Within MACE-MPA-0 (machine-learned potential), Li3Na2O5Sb (space group Cm) is found to have a shear sound speed (polycrystalline) of 3.481 km/s and an elastic-constant Debye temperature T_D of 506.4 K.
Within DFT-PBEsol, ordered Rh2Al1.5Ga0.5Ge (space group Cm) is found to have an E_form of -0.7 eV per atom.
Within DFT-PBEsol, Ga2S2Te2Zn (space group P1) is found to have a mean atomic volume of 25 Å3/atom.
Within hybrid DFT (HSE06), a neutral vacancy on the arsenic sublattice (V_As) (next to 4 Ga) in ordered In0.6Ga0.4As0.4Sb0.6 (space group Imm2) (30-atom cell, from the pure elements) (remark: doubtful: it includes the strain energy of another functional's geometry) is found to have an E_form of 2.8 eV.
Al3Rh4Ti (space group P4/mmm) was studied in DFT-PBEsol, where its density of electronic states g(E) within roughly 0.4 eV on either side of the Fermi level equals 0.557 states/eV per atom.
Within DFT-PBEsol, a (110) slab of BiInNi (space group F-43m) (9.0 Å film) is found to have a density of electronic states g(E) within roughly 0.2 eV on either side of the Fermi level of 0.390 states/eV per atom.
The (11-20) surface of Ru2CoNi2Al3 (space group R3m) (4.1 Å film) was studied in BLYP (remark: doubtful: it includes the strain energy of another functional's geometry), where its surface formation energy equals 1.5 J m⁻².
A (100) slab of Au3Pd4Sc (space group I4/mmm) (4.1 Å film) was studied in hybrid DFT (HSE06) (remark: doubtful: it includes the strain energy of another functional's geometry), where its surface formation energy equals 1.4 J m⁻².
A (001) slab of Ga2NbV2 (space group C2/m) (14.5 Å film) was studied in HSE03 (remark: doubtful: it includes the strain energy of another functional's geometry), where its surface formation energy equals 2.7 J m⁻².
Al2HfPd8 (space group Immm) was studied in hybrid DFT (HSE06), where its density of electronic states g(E) within roughly 0.4 eV on either side of the Fermi level equals 0.260 states/eV per atom.
Within r2SCAN+SOC, a (100) slab of Hf8Si (space group I4/mmm) (18.6 Å film) is found to have an E_vac − E_F of 3.6 eV.
An indium-for-zinc substitution (In_Zn) (next to 4 Se) in ordered Hg0.25Zn0.75Se0.5Te0.5 (space group P3m1) (1 in 12) was studied in DFT-PBEsol (remark: doubtful: the moment doesn't fit the electron count, so bands are partly filled on this k-mesh), where its net spin magnetisation per cell equals 0.556 Bohr magnetons and its maximum spin magnetic moment on a single atom equals 0.115 Bohr magnetons.
Within hybrid DFT (HSE06), CoPdSb2 (space group P-3m1) is found to have a density of electronic states g(E) within roughly 0.4 eV on either side of the Fermi level of 0.431 states/eV per atom.
Within DFT-PBEsol, Cu3Sr5 (space group Fmmm) (remark: doubtful: it relaxed to a cell whose proportions differ from the given one's by over 8%) is found to have a density of electronic states g(E) within roughly 0.4 eV on either side of the Fermi level of 0.680 states/eV per atom.
Within optB88-vdW, a copper-for-ruthenium substitution (Cu_Ru) in Ge3RuSr (space group I4mm) (1 in 5) (remark: doubtful: it includes the strain energy of another functional's geometry) is found to have a substitution energy of 0.2 eV.
Within rMS-RPBEl, Ba substituting for La in La2Ir2Cu (space group C2/m) (1 in 12) is found to have a density of electronic states g(E) within roughly 0.4 eV on either side of the Fermi level of 0.571 states/eV per atom.
Within hybrid DFT (HSE06), a (10-10) slab of CuGaMn (space group P-62m) (8.1 Å film) (remark: doubtful: it includes the strain energy of another functional's geometry) is found to have a surface formation energy of 1.1 J m⁻².
A (001) slab of InMoO4 (space group P2_1/c) (3.6 Å film) was studied in TASK, where its valence band maximum below the vacuum level equals 5.0 eV.
The (100) surface of RuCo2Ni2 (space group C2/m) (10.8 Å film) was studied in DFT (r2SCAN), where its mean nearest-neighbor separation equals 2.432 Å, its film thickness measured between the outermost atomic centers equals 9.939 Å and its shortest interatomic distance equals 2.378 Å.
AgCl3Co (space group Cmc2_1) was studied in PET-OMat-S+D3(BJ) (machine-learned potential) (remark: not the ground state), where its mean atomic volume equals 23 Å3/atom.
Within HISS, a (001) slab of CuNbTe2 (space group P2_1/m) (20.6 Å film) is found to have a density of electronic states g(E) within roughly 0.2 eV on either side of the Fermi level of 0.192 states/eV per atom.
A (010) slab of Ca2CuGe2 (space group C2/m) (6.5 Å film) was studied in DFT-PBEsol, where its density of electronic states g(E) within roughly 0.2 eV on either side of the Fermi level equals 0.679 states/eV per atom.
Within DFT (r2SCAN), a (110) slab of AgRhTi4 (space group P4/mmm) (8.5 Å film) is found to have an E_vac − E_F of 4.0 eV.
Cu2In2SiGeSe8 (space group C2) was studied in DFT-PBEsol, where its mean atomic volume equals 25 Å3/atom.